First-principles data

According to ωB97X-D3(BJ), the ligand redistribution RuOF4(g) + SiH2I2(g) → RuOF3I(g) + SiH2FI(g) has a r_Ru–I (new bond in product 1) of 2.52 Å, a Ru–I Mayer bond order in the first product (new bond) of 1.15, a Hirshfeld stockholder charge on the first product's ruthenium atom of 0.83 e, a d(Si–F) of the new bond in the second product of 1.60 Å, a Mayer bond order of the new Si-F bond in the second product of 1.11 and a q(Si) (Hirshfeld, second product) of 0.39 e.